Compound; Symmetry; System; Method; Remark; Result
Ni4CuSn; C2/m; (100) surface, 11.5 Å film; r²SCAN; -; calculated band gap 0.00 eV
Pt3Se4Te2; -; neutral V_Se center (site 1 of 4) in a sheet, supercell of 27 atoms; vdW-DF2; doubtful; work function 5.03 eV
AgAuCa2; Fm-3m, cubic; Pd_Au center, 1 of 8 replaced; r2SCAN+SOC; -; density of states within about 0.4 eV of the Fermi level 0.562 states/eV per atom
Pt3Ti2S5Se5; P3m1, trigonal; neutral S_Ti center (next to 6 S), pure-element reservoirs, 45-atom supercell; optB88-vdW; doubtful: it includes the strain energy of another functional's geometry; formation energy 5.27 eV
MnCO3; P2/c, monoclinic; Sn_C center, 1 of 6 replaced; GGA-PBEsol; not the ground state; "calculated widest gap near the Fermi level 0.782 eV; calculated gap between filled and empty levels 0.782 eV"
NiHf6Te2; P31m, trigonal; Br_Te center, 1 of 6 replaced; PBEsol+DMFT; -; "largest lasting moment of a d shell in the paramagnet 0.057 μB; largest instantaneous moment of a d shell 1.075 μB"
Mg14InSn; P4/mmm; neutral N interstitial, 32-atom cell, from the pure elements; MACE-MPA-0 (machine-learned potential); -; formation energy -1.47 eV
La3SbO3; P-1, triclinic; Si_Sb center, 1 of 4 replaced; r2SCAN+D3(BJ); -; calculated gap between filled and empty levels 0.000 eV
BiOsSe; P2_1/c, monoclinic; (001)-oriented surface, 12.0 Å thin film; PET-OMat-S (machine-learned potential); -; surface energy 0.92 J/m²
In4P3As; P3m1; (11-20) surface, 6.3 Å film; PBEsol+D3(BJ); -; ionization energy 5.40 eV
Bi3Te2Se2; C2/m, monoclinic; -; MS-B86bl; -; density of states within about 0.4 eV of the Fermi level 0.363 states/eV per atom
ScTi7Mo2Al6; C2; -; HSE; -; calculated band gap 0.00 eV
Y6SbTe3S2; C2/m; (010) surface, 12.3 Å film; r2SCAN+rVV10; -; density of states within about 0.2 eV of the Fermi level 0.502 states/eV per atom
RaF2; Fm-3m; -; r2SCAN+SOC; -; formation energy -4.07 eV per atom
InIr4La2As3; P-4m2, tetragonal; Si_As center (8-fold site), 1 of 12 replaced; PET-OMAD-S (machine-learned potential); -; substitution energy -0.37 eV
Cd2Dy; P6/mmm, hexagonal; -; SCAN+rVV10; doubtful: it includes the strain energy of another functional's geometry; formation energy -0.44 eV per atom
GaN; -; (110)-oriented film, around 8 angstroms thick, outermost gallium swapped out for scandium; PBEsol+SOC; -; ionization energy 3.11 eV
Zr3HfS8; -; Te_S center (next to 3 Zr) in a sheet, 1 of 24 replaced; HSE; -; ionization energy 6.80 eV
MgY2O4; Imma; neutral Mg-on-Y antisite (6-fold site), 28-atom cell; BEEF-vdW; -; "net spin moment of the cell 0.976 μB; largest spin moment on one atom 0.082 μB"
NiAs-type CuSn; P6_3/mmc, hexagonal; In_Sn center, 25% In-doped; r²SCAN; -; "lattice constant a 4.123 Å; lattice constant c 5.020 Å; mean distance from the doped site to its 6 nearest neighbours 2.693 Å; change in volume per atom -0.669 %"
NbGaO4; C2/m, monoclinic; Pb_Ga center, 1 of 6 replaced; GGA-PBEsol; -; "net spin moment of the cell 1 μB; largest spin moment on one atom 0.175 μB"
GaPSe4; P-42c; Te substituting for Se, 1 in 32; rVV10; doubtful: the cell isn't fully relaxed; substitution energy 0.40 eV
Al3CuPt4Sr2; P-4m2, tetragonal; Ni_Cu center, 1 of 4 replaced; HSEsol; -; density of states within about 0.4 eV of the Fermi level 0.380 states/eV per atom
InHfMg2; P4/mmm, tetragonal; Ga_In center, 1 of 8 replaced; SevenNet-0 (machine-learned potential); -; substitution energy -0.29 eV
Al7Ni; Fm-3m, cubic; neutral V_Al center (next to 12 Al), supercell of 64 atoms; HSE12; doubtful; density of states within about 0.4 eV of the Fermi level 0.357 states/eV per atom
Rh5ZrSc4; P4/mmm, tetragonal; (101)-oriented surface, 12.4 Å thin film; HSE; -; calculated band gap 0.00 eV
FeCrTl2F6; I4/mmm, tetragonal; neutral F_i center, supercell of 30 atoms; GGA-PBEsol; -; "net spin moment of the cell 23 μB; largest spin moment on one atom 3.204 μB"
TiWN2; P3m1; (11-20) surface, 7.6 Å film; HSE; doubtful: it includes the strain energy of another functional's geometry; surface energy 1.08 J/m²
WNb3HfC5; R3m, rhombohedral; neutral V_C center (site 4 of 5), supercell of 40 atoms; HISS; -; density of states within about 0.4 eV of the Fermi level 0.246 states/eV per atom
Hf6In2N; P-3m1; (0001) surface, 10.2 Å film; LDA; -; density of states within about 0.2 eV of the Fermi level 1.320 states/eV per atom
TiNbCo4Al2; P-4m2; neutral Al-on-Ti antisite, 32-atom cell; r²SCAN; -; density of states within about 0.4 eV of the Fermi level 0.723 states/eV per atom
YCaBa2Te4; P2/m, monoclinic; neutral Ca_Y center, pure-element reservoirs, 32-atom supercell; r2SCAN+SOC; doubtful: it includes the strain energy of another functional's geometry; formation energy -0.73 eV